formula	system	method	remark	result
InGaZnO₄ (amorphous, low density, 4.75 g/cm³)	O atom (bonded to 1 In, 1 Ga and 1 Zn at 1.82 to 2.03 Å), defect-free, melt-quenched sample 7	DFT-r2SCAN	such values missed their lab check; a learned potential made the glass	¹⁷O NMR quadrupolar coupling parameter C_Q 6.25 MHz; asymmetry η_Q of the quadrupole coupling tensor 0.37
amorphous In-Ga-Zn-O (In:Ga:Zn = 4:2:3)	O atom (bonded to 2 In and 1 Ga; 3.48 Å from the defect) at interstitial H (charge -1; as a hydroxyl; nearest metals In at 2.6 Å, In at 2.8 Å, Zn at 2.8 Å, In at 2.9 Å and Zn at 3.0 Å)	HSE06 on r2SCAN geometries	such values missed their lab check; a learned potential made the glass; it may ionize in a larger cell; metals trap two of the electrons, and in HSE06 such forms are almost never as stable as charge +1	¹⁷O NMR quadrupolar coupling parameter C_Q 5.03 MHz